r2SCAN+U+rVV10 run on hexagonal Cs3Mo2Br9 in P63/mmc finished: rms vibrational amplitude of cesium in the c direction at 298 K = 0.176 Å, 298 K rms displacement ⟨u_⊥c²⟩^(1/2) of cesium atoms = 0.165 Å, rms vibrational amplitude of molybdenum in the c direction at 298 K = 0.134 Å, 298 K rms displacement ⟨u_⊥c²⟩^(1/2) of molybdenum atoms = 0.122 Å, rms vibrational amplitude of bromine in the c direction at 298 K = 0.159 Å, 298 K rms displacement ⟨u_⊥c²⟩^(1/2) of bromine atoms = 0.151 Å
r2SCAN run on orthorhombic MgSe2O5 in Pbcn finished: rms displacement u_rms of O along [100] at T = 298 K = 0.106 Å, r.m.s. amplitude of vibration of oxygen parallel to the b axis at 298 K = 0.095 Å, rms vibrational amplitude of oxygen in the c direction at 298 K = 0.116 Å
r2SCAN run on trigonal LiZrSe2 in P-3m1 finished: rms vibrational amplitude of lithium in the c direction at 298 K = 0.133 Å, 298 K rms displacement ⟨u_⊥c²⟩^(1/2) of lithium atoms = 0.167 Å, rms vibrational amplitude of zirconium in the c direction at 298 K = 0.082 Å, 298 K rms displacement ⟨u_⊥c²⟩^(1/2) of zirconium atoms = 0.132 Å, rms vibrational amplitude of selenium in the c direction at 298 K = 0.100 Å, 298 K rms displacement ⟨u_⊥c²⟩^(1/2) of selenium atoms = 0.092 Å
r2SCAN+rVV10 run on KNaSe in Pnma finished: rms displacement u_rms of K along [100] at T = 298 K = 0.141 Å, r.m.s. amplitude of vibration of potassium parallel to the b axis at 298 K = 0.143 Å, rms vibrational amplitude of potassium in the c direction at 298 K = 0.155 Å, rms displacement u_rms of Na along [100] at T = 298 K = 0.147 Å, r.m.s. amplitude of vibration of sodium parallel to the b axis at 298 K = 0.135 Å, rms vibrational amplitude of sodium in the c direction at 298 K = 0.138 Å
r2SCAN+rVV10 run on orthorhombic GeP2 in Pbam finished: rms displacement u_rms of Ge along [100] at T = 298 K = 0.101 Å, r.m.s. amplitude of vibration of germanium parallel to the b axis at 298 K = 0.112 Å, rms vibrational amplitude of germanium in the c direction at 298 K = 0.081 Å, rms displacement u_rms of P along [100] at T = 298 K = 0.106 Å, r.m.s. amplitude of vibration of phosphorus parallel to the b axis at 298 K = 0.112 Å, rms vibrational amplitude of phosphorus in the c direction at 298 K = 0.088 Å
r2SCAN run on tetragonal Na4NpO5 in I4/m finished: rms vibrational amplitude of sodium in the c direction at 298 K = 0.091 Å, 298 K rms displacement ⟨u_⊥c²⟩^(1/2) of sodium atoms = 0.118 Å, rms vibrational amplitude of neptunium in the c direction at 298 K = 0.058 Å, 298 K rms displacement ⟨u_⊥c²⟩^(1/2) of neptunium atoms = 0.070 Å, rms vibrational amplitude of oxygen in the c direction at 298 K = 0.085 Å, 298 K rms displacement ⟨u_⊥c²⟩^(1/2) of oxygen atoms = 0.090 Å
r2SCAN run on HfTi2Ni3PdAs4 in Pm finished: rms displacement u_rms of As along [100] at T = 298 K = 0.071 Å, r.m.s. amplitude of vibration of arsenic parallel to the b axis at 298 K = 0.067 Å, rms vibrational amplitude of arsenic in the c direction at 298 K = 0.073 Å
r2SCAN run on monoclinic BaFeN2 in C2/c finished: rms displacement u_rms of N along [100] at T = 298 K = 0.101 Å, r.m.s. amplitude of vibration of nitrogen parallel to the b axis at 298 K = 0.114 Å, rms vibrational amplitude of nitrogen in the c direction at 298 K = 0.098 Å
r2SCAN run on orthorhombic Ca3MgO4 in Cmmm finished: rms displacement u_rms of O along [100] at T = 298 K = 0.077 Å, r.m.s. amplitude of vibration of oxygen parallel to the b axis at 298 K = 0.079 Å, rms vibrational amplitude of oxygen in the c direction at 298 K = 0.079 Å
r2SCAN run on monoclinic Cu8O7 in Cm finished: rms displacement u_rms of Cu along [100] at T = 298 K = 0.094 Å, r.m.s. amplitude of vibration of copper parallel to the b axis at 298 K = 0.103 Å, rms vibrational amplitude of copper in the c direction at 298 K = 0.097 Å, rms displacement u_rms of O along [100] at T = 298 K = 0.091 Å, r.m.s. amplitude of vibration of oxygen parallel to the b axis at 298 K = 0.107 Å, rms vibrational amplitude of oxygen in the c direction at 298 K = 0.096 Å
r2SCAN+rVV10 run on SiSeS in Cmmm finished: rms displacement u_rms of Si along [100] at T = 298 K = 0.127 Å, r.m.s. amplitude of vibration of silicon parallel to the b axis at 298 K = 0.155 Å, rms vibrational amplitude of silicon in the c direction at 298 K = 0.100 Å, rms displacement u_rms of Se along [100] at T = 298 K = 0.123 Å, r.m.s. amplitude of vibration of selenium parallel to the b axis at 298 K = 0.187 Å, rms vibrational amplitude of selenium in the c direction at 298 K = 0.105 Å
r2SCAN+U run on tetragonal Mg2VO4 in I41/amd finished: rms vibrational amplitude of magnesium in the c direction at 298 K = 0.070 Å, 298 K rms displacement ⟨u_⊥c²⟩^(1/2) of magnesium atoms = 0.072 Å, rms vibrational amplitude of vanadium in the c direction at 298 K = 0.054 Å, 298 K rms displacement ⟨u_⊥c²⟩^(1/2) of vanadium atoms = 0.065 Å, rms vibrational amplitude of oxygen in the c direction at 298 K = 0.069 Å, 298 K rms displacement ⟨u_⊥c²⟩^(1/2) of oxygen atoms = 0.074 Å